First-principles data

transition state of the gas-phase protolysis Ru(C2H5)Cp(CO)2 + CH3OH → Ru(CH3O)Cp(CO)2 + C2H6, singlet path, step 1 of 2 | ωB97X-D3(BJ) | magnitude of the imaginary frequency 1384 cm-1 | C-O distance (additional bond between the two reactants) 1.60 Å | C-O Mayer bond order (additional bond between the two reactants) 0.51 | total Hirshfeld charge on the first reactant's atoms -0.12 e
TS for the homogeneous vapor-phase exchange of ligands that converts SiH2(CH3)2 and BH3 into SiH3CH3 and BH2CH3, singlet path | ωB97X-D3(BJ) | magnitude of the imaginary frequency 229 cm-1 | Si-B distance (additional bond between the two reactants) 2.32 Å | Si-B Mayer bond order (additional bond between the two reactants) 0.29 | total Hirshfeld charge on the first reactant's atoms 0.21 e
GeH3NH2 + NH3 → GeH2(NH2)2 + H2 protolysis transition state in the gas phase, singlet path | ωB97X-D3(BJ) | magnitude of the imaginary frequency 1320 cm-1 | Ge-H distance (additional bond between the two reactants) 2.09 Å | Ge-H Mayer bond order (additional bond between the two reactants) 0.12 | total Hirshfeld charge on the first reactant's atoms -0.15 e
MoOCl4 + HBr → MoOBrCl3 + HCl protolysis transition state in the gas phase, singlet path | ωB97X-D3(BJ) | magnitude of the imaginary frequency 400 cm-1 | total Hirshfeld charge on the first reactant's atoms 0.13 e
transition state for protolytic cleavage in the gas-phase reaction of VOCl3 and HN(CH3)2 to form VO(N(CH3)2)Cl2 plus HCl, singlet path | ωB97X-D3(BJ) | magnitude of the imaginary frequency 972 cm-1 | total Hirshfeld charge on the first reactant's atoms -0.25 e
SiCl(CH3)3 + CH3CH2OH → SiCl(CH3)2(OCH2CH3) + CH4 protolysis transition state in the gas phase, singlet path | ωB97X-D3(BJ) | magnitude of the imaginary frequency 1092 cm-1 | Si-H distance (additional bond between the two reactants) 1.90 Å | Si-H Mayer bond order (additional bond between the two reactants) 0.12 | total Hirshfeld charge on the first reactant's atoms -0.16 e
TS for the homogeneous vapor-phase exchange of ligands that converts SiF4 and SiH(CH3)3 into SiHF3 and SiF(CH3)3, singlet path | ωB97X-D3(BJ) | magnitude of the imaginary frequency 217 cm-1 | Si-Si distance (additional bond between the two reactants) 2.84 Å | Si-Si Mayer bond order (additional bond between the two reactants) 0.19 | total Hirshfeld charge on the first reactant's atoms -0.24 e
the transition state of the gas-phase oxidative addition NiCl2 + CH3CH2I → Ni(C2H5)Cl2I, triplet path | ωB97X-D3(BJ) | magnitude of the imaginary frequency 143 cm-1 | total Hirshfeld charge on the first reactant's atoms -0.28 e | net spin population on the first reactant's atoms 1.99
Nb(OH)F4 + H2O → Nb(OH)2F3 + HF protolysis transition state in the gas phase, singlet path | ωB97X-D3(BJ) | magnitude of the imaginary frequency 154 cm-1 | total Hirshfeld charge on the first reactant's atoms -0.01 e
transition state of the gas-phase ligand exchange Ta((CH3)3CN)(N(CH3)2)3 + SiH(CH3)3 → TaH((CH3)3CN)(N(CH3)2)2 + Si(CH3)3(N(CH3)2), singlet path | ωB97X-D3(BJ) | magnitude of the imaginary frequency 51 cm-1 | Ta-Si distance (additional bond between the two reactants) 2.99 Å | Ta-Si Mayer bond order (additional bond between the two reactants) 0.15 | total Hirshfeld charge on the first reactant's atoms 0.07 e
the transition state of the gas-phase protolysis Ti(CH3O)I3 + CH3OH → Ti(CH3O)2I2 + HI, singlet path | ωB97X-D3(BJ) | magnitude of the imaginary frequency 578 cm-1 | total Hirshfeld charge on the first reactant's atoms -0.12 e
the transition state of the gas-phase protolysis SiH2ClN(CH3)2 + HCl → SiHCl2N(CH3)2 + H2, singlet path | ωB97X-D3(BJ) | magnitude of the imaginary frequency 692 cm-1 | Si-H distance (additional bond between the two reactants) 1.82 Å | Si-H Mayer bond order (additional bond between the two reactants) 0.20 | total Hirshfeld charge on the first reactant's atoms 0.20 e
TS for the homogeneous vapor-phase exchange of ligands that converts Al(C2H5)2Cl and Zn(C2H5)2 into Al(C2H5)3 and Zn(C2H5)Cl, singlet path | ωB97X-D3(BJ) | magnitude of the imaginary frequency 45 cm-1 | total Hirshfeld charge on the first reactant's atoms -0.04 e
transition state of the gas-phase abstraction Ti(N(CH3)2)2Cl2 + SiCl3 → Ti(N(CH3)2)2Cl + SiCl4, doublet path | ωB97X-D3(BJ) | magnitude of the imaginary frequency 144 cm-1 | Ti-Cl distance (additional bond between the two reactants) 3.20 Å | Ti-Cl Mayer bond order (additional bond between the two reactants) 0.12 | Ti-Si distance (additional bond between the two reactants) 2.79 Å | Ti-Si Mayer bond order (additional bond between the two reactants) 0.38 | total Hirshfeld charge on the first reactant's atoms -0.09 e
the transition state of the gas-phase abstraction TaH3Cp2 + NH2 → TaH2Cp2 + NH3, doublet path | ωB97X-D3(BJ) | magnitude of the imaginary frequency 129 cm-1 | total Hirshfeld charge on the first reactant's atoms 0.07 e | net spin population on the first reactant's atoms 0.16
SiHCl3 + (CH3)3CNH2 → SiHCl2NHC(CH3)3 + HCl protolysis transition state in the gas phase, singlet path | ωB97X-D3(BJ) | magnitude of the imaginary frequency 113 cm-1 | total Hirshfeld charge on the first reactant's atoms -0.33 e